First-principles data

1. Cs1 Pd1 Si1(001) surface (P4/nmm, no. 129): r2SCAN+rVV10 surface energy 0.11 J/m²
2. Au2 Mg10 Pd9(112) surface (I4/mmm, no. 139): r2SCAN surface energy 1.15 J/m²
3. Mg2Pt (Pnma), (100) surface: r2SCAN surface energy 1.06 J/m²
4. Th3BS (P3m1), (0001) surface: r2SCAN+rVV10 surface energy 0.96 J/m²
5. Ge2 Ir2 Sr1(001) surface (I4/mmm, no. 139): r2SCAN+rVV10 surface energy 1.18 J/m²
6. Ag1 Sc1 Se2(10-11) surface (P-3m1, no. 164): r2SCAN+rVV10 surface energy 0.58 J/m²
7. Hf2 Te1(112) surface (I4/mmm, no. 139), another cut of the same face: r2SCAN+rVV10 surface energy 1.62 J/m²
8. Hf2Al (I4/mcm), (211) surface: r2SCAN surface energy 1.94 J/m²
9. B2 ScZn(100) surface: PBE surface energy 1.45 J/m²
10. HfIrSi (Pnma), (100) surface: r2SCAN surface energy 2.46 J/m²
11. Cu2 Ni1 Zn1(100) surface (P4/mmm, no. 123), treated as non-magnetic: PBE surface energy 1.64 J/m²
12. HfNF (Fddd), (011) surface, another cut: r2SCAN (remark: may be polar) surface energy 1.29 J/m²